{"formula": "Co(0001) (clean surface)", "case": "Cl atom (bonded to 3 Co of the surface) of reacted ClF3 (split into Cl (on Co) and 3 × F (on Co)), θ = 1.19 nm⁻²", "xc": "r2SCAN ΔSCF on r2SCAN+rVV10 geometries", "remark": "not checked against measurements; other products may be lower", "ΔE_B(Cl 2p3/2) relative to Cl bound to 3 F in ClF3(g), with the adsorbate-free work function φ added to the Fermi-referenced E_B [eV]": -9.24, "chlorine 2p3/2 chemical shift (initial-state part, relative to chlorine bonded to 3 F in ClF3 vapour, after adding the work function of the surface without adsorbates) [eV]": -5.38, "Cl 2p3/2 binding-energy shift due to final-state effects, relative to chlorine bonded to 3 fluorine atoms in gaseous ClF3, after adding the work function of the surface without adsorbates [eV]": -3.86}
{"formula": "bare NiSi(010), in the setting Pnma, whose b is the shortest axis", "case": "Cl atom (bonded to Si, and to Ni of the surface; one of 2 alike) of intact adsorbed SiMeCl3, coverage 0.89 per nm²", "xc": "PBEsol ΔSCF on r2SCAN+rVV10 geometries", "remark": "not checked against measurements; the thin slab distorts; the surface is metastable, as it has a lower form; at best metastable, as a reacted form is lower", "core-level Cl 2p3/2 binding-energy shift (relative to Cl bonded to Si in gaseous SiMeCl3, after adding the adsorbate-free surface's work function) [eV]": -3.03}
{"formula": "Al(111) (clean surface)", "case": "Cl atom (bonded to Hf, and to Al of the surface; one of 2 alike) of intact adsorbed HfCl4, θ = 0.91 nm⁻²", "xc": "r2SCAN ΔSCF on r2SCAN+rVV10 geometries", "remark": "not checked against measurements", "ΔBE(Cl 2p3/2) vs. Cl bonded to Hf in HfCl4(g) (adsorbate-free surface work function Φ added) [eV]": -3.04, "initial-state contribution to the chlorine 2p3/2 chemical shift from chlorine bonded to hafnium in HfCl4 vapour, corrected by adding the adsorbate-free substrate's work function [eV]": -0.55, "final-state relaxation contribution to the Cl 2p3/2 chemical shift from chlorine bonded to hafnium in the free HfCl4 molecule, vacuum-referenced by adding the adsorbate-free surface's work function [eV]": -2.49}
{"formula": "a-Al2O3 (7.2 OH/nm²)", "case": "Cl atom (no bond to the surface; accepting 4 H bonds from O) of reacted SiMe2Cl2 (split into C2H6ClSi (on O) and Cl (with no bond to the surface)), θ = 0.90 nm⁻²", "xc": "PBEsol ΔSCF on r2SCAN+rVV10 geometries", "remark": "not checked against measurements; one small patch, and a learned potential made the glass; the surface is metastable, as it has a lower form; other products may be lower", "core-level Cl 2p3/2 binding-energy shift (relative to Cl bonded to Si in gaseous SiMe2Cl2) [eV]": -2.72}